DFT results

Fe5Sb(PO4)6 [P1] | r2SCAN+U | ΔE_f -2.16 eV/atom
monoclinic C4H8CuN2O6 [P2_1/c] | r2SCAN+U+rVV10 | ΔE_f -0.72 eV/atom
tetragonal Al3AgBa2Ge4 [P-4m2] | r²SCAN | ΔE_f -0.40 eV/atom
tetragonal GaZrSc2 [P4/mmm] | r²SCAN | ΔE_f -0.34 eV/atom
monoclinic Np2InCl8 [C2/m] | r2SCAN+rVV10 | ΔE_f -2.11 eV/atom
monoclinic Tl3Cs2Cl5 [C2/m] | r2SCAN+rVV10 | ΔE_f -1.61 eV/atom
tetragonal MoSnMnO6 [P4_2nm] | r2SCAN+U | ΔE_f -1.97 eV/atom
SrMgNi(PO4)2 [P-1] | r2SCAN+U | ΔE_f -2.74 eV/atom
orthorhombic Ti2Mg [Cmcm] | r²SCAN | ΔE_f 0.07 eV/atom
monoclinic Sn2Au7Ag3 [P2/m] | r²SCAN | ΔE_f -0.01 eV/atom
Zr3Ru3Ge2Si [P-62m] | r²SCAN | ΔE_f -0.93 eV/atom
orthorhombic ZrNaCsTe3 [Cmcm] | r2SCAN+rVV10 | ΔE_f -1.15 eV/atom